Task: estimate the HSE03+SOC result for the scandium aluminum gallium oxide Sc₆AlGaO [I4̄m2, #119].
Answer: calculated band gap 0.00 eV

Task: estimate the CHGNet 0.3.0 (machine-learned potential) result for gallium monoxide [Imm2, #44].
Answer: volume 15.9 Å³/atom

Task: estimate the GGA-PBEsol result for ZrMoSi₂C₄ [P3m1, #156] (P3m1 ordering, 20% unlike pairs).
Answer: energy relative to the P3m1 order with 40% unlike pairs -92.43 meV/atom

Q: What does PET-OMat-S (machine-learned potential) give for the niobium copper telluride Nb₄CuTe₈ [F4̄3m, #216]?
A: The shear modulus (Hill average) is 14.36 GPa, the Young's modulus (Hill average) is 39.85 GPa, the elastic constant C11 is 92.23 GPa, the elastic constant C12 is 42.78 GPa, the elastic constant C44 is 9.81 GPa and the Poisson's ratio (Hill average) is 0.388.

Q: What does MACE-MPA-0 (machine-learned potential) give for the hafnium zirconium nitride Hf₃Zr₂N₄ [C2/m, #12] (biaxial ε∥ = -2.4%, (001) plane)?
A: The energy relative to the unstrained cell is 21.36 meV/atom and the mean in-plane stress, positive in tension is -11.29 GPa.

Task: estimate the PET-MAD-S 1.6 (machine-learned potential) result for ordered Ta₀.₅Nb₀.₅W [Fm3̄m, #225].
Answer: longitudinal speed of sound in a polycrystal 3.973 km/s, transverse speed of sound in a polycrystal 1.927 km/s and elastic Debye temperature 251.2 K

Q: What does r²SCAN give for YNi4SnAl2 [R-3m] (on the lattice of YNi4GaAl2)?
A: The bulk modulus is 147 GPa.

As measured, SiO2 (amorphous, fused silica) has a band gap of 9.0 eV (298 K).
Q: What does WC give for SiO2 [P212121]?
A: The calculated band gap is 6.18 eV.